[WC] TlSbO4(010) surface (Cmmm), slab thickness = 10.8 Å: electron affinity = 6.97 eV
[rMS-RPBEl] rhombohedral sodium azide(10-10) surface, slab thickness = 6.3 Å: electron affinity = 2.08 eV
[r²SCAN] Cs2PdS2 (Immm), (010) surface, 18.4 Å film: electron affinity = 3.05 eV
[HISS] Pt2SSe3, neutral V_Pt center (next to 2 S and 4 Se) in a sheet, supercell of 24 atoms: electron affinity = 4.77 eV
[LDA] GeAsSe (C2/m), 2D sheet, 3-layer slab: electron affinity = 4.33 eV
[PBEsol] CaLaAgTe3 (P21/m), (010) surface, 8.7 Å film: electron affinity = 3.74 eV
[r2SCAN+D4] MgCd2Hg2Te5(11-20) surface (R3m), slab thickness = 6.9 Å: electron affinity = 3.82 eV
[HSE06] Na5Cl4Br(010) surface (C2/m), slab thickness = 4.0 Å: electron affinity = 1.76 eV
[r2SCAN+D3(BJ)] HfPtS4 (C2/m), 2D sheet, 2-layer slab: electron affinity = 4.98 eV
[rVV10] Mo5S6Se4 (Cm), 2D sheet, 2-layer slab: electron affinity = 4.34 eV
[r²SCAN] ScAgTe2O8(010) surface (Cmmm), slab thickness = 7.1 Å: electron affinity = 5.76 eV
[r²SCAN] Ga2Ge2O7(010) surface (P2_1/c), slab thickness = 4.9 Å: electron affinity = 5.27 eV